Calculated properties

[r²SCAN] ScSbO4 (I4_1md, No. 109), v_{Sb}^× center, supercell size: 24 atoms, reference: pure elements: defect formation enthalpy ΔHf = 13.30 eV
[r²SCAN] Zn2Cd4S5Te (Cm, No. 8), Te_{Cd}^× center (site 3 of 4), supercell size: 24 atoms, reference: pure elements: defect formation enthalpy ΔHf = 3.35 eV
[AM05] KPbIrH6 (P3m1), neutral Pb vacancy, 72-atom cell, from the pure elements (remark: doubtful: it includes the strain energy of another functional's geometry): defect formation enthalpy ΔHf = 1.85 eV
[r2SCAN+SOC] Ag4Mg6Ba (P-6m2, No. 187), Ag_{Mg}^× center (12-fold site), supercell size: 33 atoms, reference: pure elements (remark: doubtful: it includes the strain energy of another functional's geometry): defect formation enthalpy ΔHf = 0.15 eV
[LDA] W3NbSe6Te2 (P3m1, No. 156), Nb_{Te}^× center (site 1 of 2), supercell size: 36 atoms, reference: pure elements (remark: doubtful: it includes the strain energy of another functional's geometry): defect formation enthalpy ΔHf = 3.04 eV
[mBEEF] IrRh (R-3m), neutral C interstitial, 32-atom cell, Rh-rich (remark: doubtful: it includes the strain energy of another functional's geometry): defect formation enthalpy ΔHf = 1.72 eV
[HSE06] MoW4Ta2 (R-3m, No. 166), H_{i}^× center, supercell size: 28 atoms, reference: pure elements (remark: doubtful: it includes the strain energy of another functional's geometry): defect formation enthalpy ΔHf = 0.06 eV
[HSE06] Al3AuPd4La2 (P-4m2, No. 115), Au_{Al}^× center (5-fold site), supercell size: 40 atoms, reference: pure elements (remark: doubtful: it includes the strain energy of another functional's geometry): defect formation enthalpy ΔHf = 0.36 eV